Simulation summary

Q: What does r2SCAN+rVV10 give for AlIn2AsSe3 in Cm?
A: The bulk modulus is 38 GPa.